DFT results

Crystal & Symmetry & Theory & ε$_{inf}$ & Lattice contribution to the static dielectric constant & Refractive index & n$_{max}$ − n$_{min}$ & Normal-incidence reflectivity from ε$_∞$ & Electronic polarizability [Å³ per formula unit] \\
\hline
InAlS$_3$ & Cmc2$_1$, no. 36 & r²SCAN and r²SCAN+rVV10 & 5.45 & 4.29 & 2.34 & 0.232 & 0.160 & 15.9 \\